DFT results

Within DFT-r2SCAN, Cu₈ZnCoTa₆O₂₄ [R3] is found to have a magnetic moment per atom of 0.00 μB per atom.
Within DFT-HSE06, NaSi₂P₃ [Cmc2₁] (temperature: 300) is found to have a largest eigenvalue of the κ_l tensor at 300 K (HSE06 + BTE) of 5.57 W/(m·K), a mean phonon thermal conductivity κ_ph at 300 K for isotopically pure material (Boltzmann transport, HSE06) of 4.73 W/(m·K), a four-phonon scattering fraction for heat-carrying phonons at 300 K (BTE, HSE06) of 15.7 %, a Λ_50 at 300 K (phonon BTE, HSE06) of 62.9 nm, a HSE06 lattice thermal conductivity in the a direction at 300 K from the phonon BTE of 3.87 W/(m·K) and a HSE06 phonon thermal conductivity in the b direction at 300 K from Boltzmann transport theory of 5.57 W/(m·K).
Within r²SCAN+rVV10, Mg₂PdAgGeSb [P2₁/m] is found to have a ΔH_f of -0.33 eV/atom.
Pb₆SiO₈ [P6₃mc] was studied in DFT-HSE06, where its calculated smallest valence-to-conduction band separation at the same k-point equals 3.36 eV.
Within DFT-r2SCAN, the (0001) surface of Ti3GaC2 [P63/mmc] is found to have a surface energy γ of 2.24 J m-2.
TlPbTa₂O₅F₃ [P2₁/c] was studied in DFT-r2SCAN, where its ρ equals 8.27 g/cm³, its signed distance to the hull of all other phases (positive above) equals 65 meV/atom and its E_coh equals 5.83 eV/atom.
Within DFT-HSE06, scandium oxyiodide [I4/m] is found to have a calculated bandgap energy of 3.04 eV.
Y₂Ag₇O₂Br₇Cl₂ [P4/nmm] was studied in DFT-r2SCAN, where its volume equals 22.1 Å³ per atom.
TiV₂O₇ [Pa3̄] was studied in r²SCAN+U+rVV10, where its ρ equals 2.80 g/cm³ and its signed distance to the hull of all other phases (positive above) equals 14 meV/atom.
Sc₄Hf₂TaWOs₈ [P4/mmm] was studied in DFT-r2SCAN, where its G-modulus equals 127 GPa and its E-modulus equals 322 GPa.
Li5Sc2Ti6C3 [R-3m] was studied in DFT-PBEsol, where its ΔH_f equals -0.36 eV/atom.
Sr₈Zr₃TiGe₄O₂₄ [Pm3̄m] was studied in DFT-r2SCAN, where its ΔH_f equals -3.03 eV/atom.
SrZnGaSi₅As₂ [P3m1] was studied in DFT-r2SCAN, where its ρ equals 3.90 g/cm³, its signed distance to the hull of all other phases (positive above) equals 118 meV/atom, its E_coh equals 3.80 eV/atom and its DOS at the Fermi level equals 0.13 per eV per atom.
Within r²SCAN, at 300 K with vibrations, NdAg₂Ge₂ [I4/mmm] is found to have a mean atomic volume at T = 300 K (r²SCAN, lattice vibrations included) of 20.61 Å³ per atom.
Ba₄Nb₂O₉ [P321] was studied in DFT-r2SCAN, where its volume equals 17.3 Å³ per atom.
AgO [C2/c] was studied in DFT-PBEsol, where its ΔH_f equals -0.07 eV/atom. Experiment gives Ag2O2 (P21/c) a formation enthalpy of -5.8 kcal/mol (298 K).
Within DFT-r2SCAN, Au5HgSi [P4/mmm] is found to have a bulk modulus of 128 GPa.
Within DFT-r2SCAN, the NaBaNb₂O₆(100) surface [Fm3̄m] is found to have a surface energy γ of 1.08 J m-2.
The (011) surface of Ba2GaPSe2 [Pnma] was studied in DFT-r2SCAN, where its surface energy γ equals 0.52 J m-2.
Within an independent-particle absorption spectrum (r²SCAN+rVV10, shifted to HSE06's gap), LiMg₆Ga₂AlTe₉ [C222] is found to have a calculated absorption onset relative to the band gap of 0.19 eV, a birefringence at a wavelength of 589 nm of 0.119 and a refractive index n (λ = 589 nm) of 2.94.
CsScSnS₄ [C2/m] was studied in HSEsol, where its magnetic moment per atom equals 0.00 μB per atom.
NaAgCo2O4 [P-3m1] was studied in r²SCAN+U, where its bulk modulus equals 172 GPa.
the lithium metaborate(112̄0) surface [R3̄m] was studied in DFT-r2SCAN, where its surface energy γ equals 0.22 J m-2.
ZnHf4Se8 [F-43m] (element: Hf) was studied in DFT-r2SCAN, where its avg. screening shift (Hf 4f7/2) equals -0.23 eV.
Within DFT-r2SCAN, Li₄Al₄Ti₂Nb₄WO₂₅ [P1] is found to have a bulk modulus of 170 GPa.
Within r²SCAN+rVV10, the Tl₂NiAs₄Se₈(010) surface [P1̄] (no spin) (remark: perhaps lowered by a distortion) is found to have a surface energy γ of 0.31 J m-2.
Sr18NiTi8O36 [C2/m] was studied in DFT-r2SCAN, where its magnetic moment per atom equals 0.00 μB per atom.
Hg3Mo8Se16 [P-3m1] was studied in r²SCAN+rVV10, where its ΔH_f equals -0.65 eV/atom.
Within DFT-r2SCAN, the Ni₁₃O₁₄(21̄1̄3) surface [R3̄] is found to have a surface energy γ of 1.17 J m-2.
Within r²SCAN+rVV10, Y₃P₂Te [P3̄m1] is found to have a ρ of 5.12 g/cm³, a signed distance to the hull of all other phases (positive above) of 11 meV/atom, an E_coh of 5.63 eV/atom and a DOS at the Fermi level of 0.22 per eV per atom.
Within DFT-r2SCAN, CuGaSi2As4 [I-4] is found to have a ρ of 4.83 g/cm³, a signed distance to the hull of all other phases (positive above) of -13 meV/atom and an E_coh of 3.65 eV/atom.
stannite Cu₂HgSnTe₄ was studied in DFT-r2SCAN, where its ρ equals 6.56 g/cm³, its signed distance to the hull of all other phases (positive above) equals 0 meV/atom, its E_coh equals 2.76 eV/atom and its DOS at the Fermi level equals 0.03 per eV per atom. Experiment gives it a density of 6.7539 g/cm³ (tetragonal, calculated from lattice parameters, X-ray diffraction).